1. InGaZnO$_4$ with an amorphous structure, O atom (bonded to 1 Ga and 2 Zn; to 2 Ga and 2 Zn without the defect; 2.00 Å from the defect) at an O vacancy holding one H (charge +1; as H on metal; the missing O was bonded to 1 In, 1 Ga and 2 Zn; nearest metals Ga at 2.0 Å, Zn at 2.2 Å, Zn at 2.4 Å, In at 3.0 Å and Ga at 3.1 Å): HSE06 on r2SCAN geometries (remark: such values missed their lab check; a learned potential made the glass) C_Q (e²qQ/h) of ¹⁷O 5.43 MHz